- (101) surface of α-cristobalite SiO$_{2}$ with a single-silanol density of 4.9 nm⁻², surface O atom (bonded to H and Si, and to Hf of the adsorbate; level with the adsorbate-free surface's top heavy atom) beside the adsorbed product of the step O-Hf(NEtMe)3* + H2O → O-Hf(NEtMe)2(OH)* + HNEtMe (earlier: Hf(NEtMe)4 binds at O-H and loses NEtMe as HNEtMe), θ = 0.61 nm⁻²: r²SCAN ΔSCF on r²SCAN+rVV10 geometries (remark: its lab check passed, but had no case like this; the product may have lower forms) binding energy E$_{b}$ of the oxygen 1s level with respect to the vacuum level of the surface without adsorbates (calibrated to one measured line) 538.95 eV, oxygen 1s core-electron binding energy shift (ΔCEBE) from the same level in the substrate 0.98 eV, O 1s initial-state shift vs. the substrate line 0.81 eV, final-state term of ΔE$_{B}$(O 1s) relative to the substrate peak 0.17 eV